Simulation summary

When a (100) slab of CrPd₈ (I4/mmm) (film 8.2 angstroms in thickness) is calculated with r2SCAN+rVV10 (remark: not the ground state; doubtful: it includes the strain energy of another functional's geometry), the surface energy is 2.20 J m⁻².

We ran DFT-PBEsol on a (010) slab of MgCd₂Se₃ (Imm2) (film 12.8 angstroms in thickness) and found that its surface energy is 0.35 J m⁻².

We ran r2SCAN+SOC on a (001) slab of ordered In₀.₅GaAl₀.₅S₃ (C2/c) (film 6.2 angstroms in thickness) and found that its surface energy is 0.38 J m⁻².

When the (110) surface of Ta5Fe (P4/mmm) (4.5 Å film) is calculated with HISS (remark: doubtful: it includes the strain energy of another functional's geometry), the surface energy is 2.80 J m⁻².

When a (11-20) slab of RuRh₂Pd (R-3m) (film 6.7 angstroms in thickness) is calculated with r2SCAN+SOC, the surface energy is 2.50 J m⁻².

When a (110) slab of VW₃Cr₄ (P4/mmm) (film 8.4 angstroms in thickness) is calculated with DFT-HSE06 (remark: doubtful: it includes the strain energy of another functional's geometry), the surface energy is 3.73 J m⁻².

When the (010) surface of Sr2SnO2S2 (C2/m) (3.8 Å film) is calculated with DFT-HSE06, the surface energy is 0.48 J m⁻².

We ran HISS on a (001) slab of In₂Al (C2/c) (film 8.9 angstroms in thickness) (remark: doubtful: it includes the strain energy of another functional's geometry) and found that its surface energy is 0.51 J m⁻².